Simulation summary

clean Ru(0001), Cl atom (bonded to 3 Ru of the surface; one of 3 alike) of the adsorbed product of the step TiCl2* → TiCl* + Cl* (earlier: TiCl4 dissociates at its bond to Cl, then the fragment gives Cl to the face), surface coverage 0.99 nm⁻² / RPBE ΔSCF on r2SCAN+rVV10 geometries (remark: not checked against measurements; the product may have lower forms) / core-level Cl 2p3/2 binding-energy shift (relative to Cl bonded to Ti in gaseous TiCl4, after adding the adsorbate-free surface's work function): -2.11 eV
a-SiO₂ functionalized with OH at 4.1 groups/nm², Cl atom (in Cl2MoO; bonded to Mo; accepting an H bond from O; one of 2 alike) of the adsorbed product of the step O-H* + O-MoOCl3* → (O)2MoOCl2* + HCl (earlier: MoOCl4 binds at O-H and loses Cl as HCl), surface coverage 0.69 nm⁻² / PBEsol ΔSCF on r2SCAN+rVV10 geometries (remark: not checked against measurements; one small patch, and a learned potential made the glass; the surface is metastable, as it has a lower form; the product may have lower forms) / core-level Cl 2p3/2 binding-energy shift (relative to Cl bonded to Mo in gaseous MoOCl4): -0.83 eV